DFT results

Crystal  Symmetry  Theory  Remark  Density of states within about 0.4 eV of the Fermi level [states/eV per atom]
TlMnVBr6  No. 149  r²SCAN+rVV10  doubtful: the run may have ended in a false, metastable or unconverged electronic or spin state  0.433